{"compound": "orthorhombic Sr3Ru2O7", "space_group": "#68", "method": "r²SCAN", "ΔEf [eV atom⁻¹]": -2.23}
{"compound": "cubic TaNS", "space_group": "#198", "method": "r2SCAN+rVV10", "theoretical VBM–CBM gap [eV]": 1.95}
{"compound": "orthorhombic Pb3Ti2W2O13", "space_group": "#42", "method": "r2SCAN+rVV10", "D_calc [g/cc]": 8.69, "signed distance to the hull of all other phases (positive above) [meV per atom]": 89, "cohesive energy per atom [eV atom⁻¹]": 5.98}
{"compound": "beta-V3S", "method": "r²SCAN", "incompressibility [GPa]": 215}
{"compound": "rhombohedral AlSiS3", "space_group": "#148", "method": "HSE06, on the structure from optB86b-vdW, of the electrons alone, at long wavelengths", "n (HSE06)": 2.401, "HSE06 birefringence": 0.467}
{"compound": "monoclinic SrSbO3", "space_group": "#14", "method": "HSE06", "ΔEf [eV atom⁻¹]": -2.01}
{"compound": "Ni2GeTe", "space_group": "R3m", "method": "r²SCAN", "modulus of rigidity (G) [GPa]": 35, "Young's modulus (Y) [GPa]": 90}
{"compound": "monoclinic K2ZnZrSe3S", "space_group": "#6", "method": "r2SCAN+rVV10", "D_calc [g/cc]": 4.13, "signed distance to the hull of all other phases (positive above) [meV per atom]": 22, "cohesive energy per atom [eV atom⁻¹]": 4.00}
{"compound": "tetragonal K2SrSnO4", "space_group": "#82", "method": "HSE06", "cell volume per atom [Å³/atom]": 20.9}
{"compound": "orthorhombic CuAg5Zn4Ga2", "space_group": "#25", "method": "r²SCAN", "modulus of rigidity (G) [GPa]": 27, "Young's modulus (Y) [GPa]": 74}
{"compound": "rhombohedral NiSnO3", "space_group": "#148", "method": "HSE06 (on a learned potential's structures, which DFT didn't relax again where its forces were small, with any size correction from that potential's own relaxations, and in HSE06's lattice)", "remark": "here with no correction for the supercell's size", "Em(V_O) along the lowest-barrier path (HSE06) [eV]": 1.05}
{"compound": "monoclinic SrFe7Sc15InS32", "space_group": "#8", "method": "r²SCAN", "largest local moment [μB]": 3.36, "volume magnetization μ0M [T]": 0.04, "lowest energy among non-FM spin configurations, referenced to FM [meV per magnetic atom]": -22}
{"compound": "tetragonal Mg2ZnO3", "space_group": "#139", "method": "HSE06", "theoretical VBM–CBM gap [eV]": 4.33}
{"compound": "monoclinic CsScO2", "space_group": "#11", "method": "a learned potential, on a structure that the potential relaxed and DFT didn't", "volume of the MLFF-optimized structure without DFT optimization [Å³/atom]": 17.64, "MLIP formation energy (MLIP-relaxed structure, no DFT relaxation) [eV atom⁻¹]": -2.855, "machine-learned force field energy above the hull of competing phases (MLFF-optimised geometry, not optimised by DFT) [meV per atom]": 130}
{"compound": "tetragonal NaTa4Sb2", "space_group": "#139", "method": "r2SCAN+rVV10", "incompressibility [GPa]": 87}
{"compound": "hexagonal ZrMn3SnB", "space_group": "#191", "method": "r²SCAN", "ΔEf [eV atom⁻¹]": -0.18}